Calculated properties

InN₄ScY₂ in Cm, ε_[100] = -1.5%, uniaxial
functional: DFT-PBE
hole mass (harmonic mean over directions): 0.616 m_e
energy relative to the unstrained cell: 2.802 meV/atom
uniaxial stress, positive in tension: -4.281 GPa

ordered ZnS₀.₇₅Se₀.₂₅ in P3m1, ε_[11-20] = -2%, uniaxial
functional: DFT-PBEsol
hole mass (harmonic mean over directions): 0.365 m_e
energy relative to the unstrained cell: 2.429 meV/atom
uniaxial stress, positive in tension: -1.850 GPa

ordered Ge₀.₇₅Si₀.₂₅O₂ in R-3
functional: PBE+D3(BJ)
hole mass (harmonic mean over directions): 0.929 m_e

K2NaGaP2 in Ibam
functional: revPBE
remark: doubtful
hole mass (harmonic mean over directions): 0.588 m_e

ordered MgS₀.₅Te₀.₅ in P4/mmm
functional: DFT-PBEsol
hole mass (harmonic mean over directions): 0.350 m_e

ordered W₀.₇₅Mo₀.₂₅O₃ in P4, ε_[001] = -1%, uniaxial
functional: DFT-PBE
remark: doubtful
hole mass (harmonic mean over directions): 2.613 m_e

Al₂BiLaO₆ in I-42m
functional: DFT-PBE
remark: doubtful
hole mass (harmonic mean over directions): 1.415 m_e

Ca2NF in P-3m1
functional: DFT-PBE
remark: doubtful
hole mass (harmonic mean over directions): 5.557 m_e

Bi₄GeSnTe₈, isolated sheet
functional: DFT-PBE
hole mass (harmonic mean over directions): 0.669 m_e

GeMgN₄SiSn in Cm, biaxial ε_∥ = +2%, (001) plane
functional: mBJ
remark: doubtful
hole mass (harmonic mean over directions): 0.750 m_e

ordered Sn₀.₂₅Ge₀.₇₅O₂ in C2/m, ε_[001] = +1%, uniaxial
functional: DFT-PBEsol
hole mass (harmonic mean over directions): 1.347 m_e

Ba₂O₆SnZr in P4/mmm
functional: DFT-PBE
remark: doubtful
hole mass (harmonic mean over directions): 1.181 m_e